PBEsol predicts that trigonal TiRuCN [P3m1, trigonal] (at the lattice parameters of TiNbCN) has a resistivity times mean free path, ρλ (in the basal plane) of 9.853 10⁻¹⁶ Ω m² and a resistivity times mean free path, ρλ (along c) of 90.82 10⁻¹⁶ Ω m².